First-principles data

the reaction Ru(cymene)(chd)* → Ru(cyclo[CH2CHCHCHCHCH])(cymene)* + H* on Ru(0001) precovered with 5.7 NH per nm², 1.59 nm² cell, chd: 1,3-cyclohexadiene, cymene: p-cymene
functional: rev-vdW-DF2
TS C···H distance (bond cleavage): 1.60 Å
magnitude of the TS imaginary frequency with the slab atoms held fixed: 805 cm^-1
q_Bader(ads) at the TS: -0.20 e
ΔE_ZPE‡ for the forward reaction: -0.21 eV